{"formula": "clean GaN(10-10)", "case": "surface Ga atom (bonded to 4 N, and to Al of the adsorbate; 1.1 Å below the adsorbate-free surface's top heavy atom) beside reacted AlMe2Cl (split into CH3AlCl (on Ga and N) and CH3 (on Ga)), surface coverage 1.01 nm⁻²", "xc": "r²SCAN+rVV10", "remark": "other products may be lower", "shortest bond length Ga-N [Å]": 1.88, "longest bond length Ga-N [Å]": 1.99, "bond length Ga-Al (to the adsorbate) [Å]": 2.54}